Simulation summary

With HSE06 on r²SCAN geometries, we obtain for an In atom (bonded to 6 O at 2.09 to 2.52 Å) in melt-quenched amorphous InGaZnO4 (quench rate 3 K/ps) (non-defective cell, melt-quench realization 4) (remark: such values missed their lab check, which had only other elements; a learned potential made the glass) a ¹¹⁵In NMR quadrupolar coupling parameter C_Q of -271 MHz.